Simulation summary

crystal  space group  method  calculated DD-RSH-CAM minimum direct gap minus fundamental gap [eV]
NbO2F  Cmcm  DD-RSH-CAM with spin-orbit coupling  0.00